{"formula": "Cd2BrCl5", "sg": "No. 5", "xc": "GGA-PBEsol", "remark": "doubtful", "hole mass (harmonic mean over directions) [m_e]": 3.542}
{"formula": "Ba6GeO8", "sg": "Fm-3m", "xc": "HLE17", "hole mass (harmonic mean over directions) [m_e]": 1.398}
{"formula": "SrCd2C3N6", "sg": "No. 12", "xc": "LDA", "hole mass (harmonic mean over directions) [m_e]": 1.103, "highest zone-centre vibration of the computed cell [cm⁻¹]": 2075, "energy of mixing from CdCN2 and SrCN2 in the R-3m structure [meV/atom]": 2.199}
{"formula": "Bi2ScAlO6", "sg": "R3", "xc": "GGA-PBEsol", "remark": "doubtful", "hole mass (harmonic mean over directions) [m_e]": 1.953}
{"formula": "SrTaNO2", "sg": "No. 108", "xc": "PBEsol+U", "hole mass (harmonic mean over directions) [m_e]": 0.481}
{"formula": "Cd6S2Se3Te", "sg": "No. 156", "xc": "r²SCAN", "hole mass (harmonic mean over directions) [m_e]": 0.321}
{"formula": "NaYPoTe", "sg": "R-3m", "xc": "GGA-PBEsol", "hole mass (harmonic mean over directions) [m_e]": 0.263}
{"formula": "Cs2SrSn2Se4", "sg": "No. 12", "xc": "GGA-PBEsol", "remark": "doubtful", "hole mass (harmonic mean over directions) [m_e]": 0.551}